First-principles data

1. BaPbTe2 (R-3m): DFT (LDA) theoretical VBM–CBM gap 1.5 eV
2. AuAl2S3I (Cm): DFT-HSE06 theoretical VBM–CBM gap 2.3 eV
3. Li3BiTe4 (Cmmm): HISS theoretical VBM–CBM gap 0.0 eV
4. Hf2CSe (R-3m): HSEsol theoretical VBM–CBM gap 0.0 eV
5. LiGaSi2O6 (C222), same cell size and shape as LiAlSi2O6: sX-LDA theoretical VBM–CBM gap 6.2 eV
6. MnAu2Ga (Fm-3m): DFT-HSE06 theoretical VBM–CBM gap 0.0 eV
7. Sr5SSe4 (I4/mmm), at 4 GPa: DFT-PBEsol theoretical VBM–CBM gap 1.9 eV
8. MgSbO2F (P21/m), ε_[001] = +2%, uniaxial: r2SCAN+rVV10 theoretical VBM–CBM gap 3.8 eV